r²SCAN predicts that SrAg2SiS4 in I222, orthorhombic has a formation energy of -1.02 eV/atom.
r²SCAN and r²SCAN+rVV10 gives Ge2OF4 in Cc, monoclinic a static k value of 6.2.
r²SCAN gives Ru in P6_3/mmc, hexagonal a one-dimensional r.m.s. amplitude of vibration of ruthenium atoms at 298 K of 0.055 angstrom.
r²SCAN+rVV10 and r²SCAN gives MgGa2TeSe3 in P1, triclinic (remark: signs depend on the cell's orientation) a piezo coefficient d11 of -1.6 pC/N, a piezo coefficient d12 of 0.8 pC/N, a piezo coefficient d13 of 0.2 pC/N, a piezo coefficient d14 of 3.2 pC/N, a piezo coefficient d15 of 0.2 pC/N and a piezo coefficient d16 of -0.1 pC/N.
r²SCAN gives Sr6HoSc(BO3)6 in R-3, rhombohedral a one-dimensional r.m.s. amplitude of vibration of strontium atoms at 298 K of 0.086 angstrom, a one-dimensional r.m.s. amplitude of vibration of holmium atoms at 298 K of 0.072 angstrom, a one-dimensional r.m.s. amplitude of vibration of scandium atoms at 298 K of 0.069 angstrom, a one-dimensional r.m.s. amplitude of vibration of boron atoms at 298 K of 0.078 angstrom and a one-dimensional r.m.s. amplitude of vibration of oxygen atoms at 298 K of 0.096 angstrom.
r²SCAN + SOC predicts that orthorhombic Bi2S3 (remark: The undoped crystal's own electrons and holes change the coefficient by 10 μV/K or more up to 10¹⁸ per cm³ at 900 K, and the second set's often at heavier doping and lower temperature too. Those values hang on the gap, and on giving electrons and holes the same relaxation time. r2SCAN usually makes a gap too narrow. HSE06 gives these bands a gap of 1.46 eV) has an intrinsic thermopower at 600 K with a scattering rate proportional to the density of states of -843 μV K⁻¹ and an intrinsic thermopower at 900 K with a scattering rate proportional to the density of states of -589 μV K⁻¹.
r²SCAN gives MnCr2Se3S in Cm, monoclinic an isochoric specific heat capacity (298 K) of 0.379 J/(g K).
r²SCAN+U predicts that Fe2O2(TeO3) in P2_1/c, monoclinic (at 300 K) has a median heat-carrier MFP of 59 nm, a median speed of heat-carrying phonons of 2.8 km/s and a median relaxation time τ of the heat carriers of 19 ps.
r²SCAN gives the chromium aluminum carbide Cr5Al2C3 in R-3m, rhombohedral a formation energy of -0.09 eV/atom.
r²SCAN+rVV10 gives the bismuth telluride Bi2Te3 in R3m, rhombohedral (at 300 K) a lattice thermal conductivity of 1.7 W/mK, an isotopically pure κ_ph of 1.7 W/mK, a lattice thermal conductivity at a grain size of 100 nm of 1.0 W/mK, a lattice thermal diffusivity α_L of 1.5 mm²/s, a ρc_v of 1.15 MJ/(m³ K) and a specific-heat-weighted anharmonic phonon linewidth in percent of frequency of 2.7. When Bi2Te3 (hexagonal layered, R-3m) is measured, the thermal conductivity is 2 W/(m K).
r²SCAN and r²SCAN+rVV10 gives La3AsS6 in Cmc2_1, orthorhombic (remark: signs depend on the cell's orientation) a linear electrooptic coefficient r33 (electronic only) of 6.83 pm/V, a linear electrooptic coefficient r23 (electronic only) of 0.54 pm/V, a linear electrooptic coefficient r51 (electronic only) of -0.36 pm/V, a linear electrooptic coefficient r13 (electronic only) of -0.37 pm/V and a linear electrooptic coefficient r42 (electronic only) of 0.52 pm/V.
r²SCAN+rVV10 and r²SCAN gives NbN2F5 in Imm2, orthorhombic a Frohlich constant for electrons of 8.46, a hole Fröhlich coupling constant of 14.9 and a mean longitudinal optical phonon energy of 50 meV.